Simulation summary

At the r2SCAN molecular dynamics level, the recoil ejection of F from the surface of rearranged form of fluorinated β-Ga2O3(010), with terminal F and bridging F (one run with a 6.078 eV kick on the outermost F atom, surface bond count 1 (F-Ga), 25° from the outward normal at a random open azimuth, 1.37 nm² surface cell at 0 K) shows an upward displacement of the F atom at 8.54 fs of 0.56 Å, an upward displacement of the F atom at 17.94 fs of 1.00 Å, an upward displacement of the F atom at 35.38 fs of 1.55 Å and an upward displacement of the F atom at 58.34 fs of 2.05 Å.